Computed values

* amorphous InGaZnO₄ cooled from the melt at 3 K/ps, Ga atom (neighbours O at 1.89, 1.90, 2.00 and 2.13 Å; H at 1.64 Å; nearest metal Zn at 2.87 Å; 1.64 Å from the defect) at interstitial H (charge -1; as H on metal; nearest metals Ga at 1.6 Å, Zn at 1.8 Å, Zn at 2.5 Å, Ga at 2.6 Å and Zn at 2.7 Å): r²SCAN (remark: not checked against measurements; a learned potential made the glass; usually not the lowest form at this charge; without the cell's charged background, about 0.2 eV higher per unit of positive charge; with the core hole its sign may differ) ΔE_B(Ga 1s, initial state) with respect to the pristine-film Ga average 0.03 eV, initial-state chemical shift of the Ga 1s XPS binding energy from the same atom's defect-free value -0.21 eV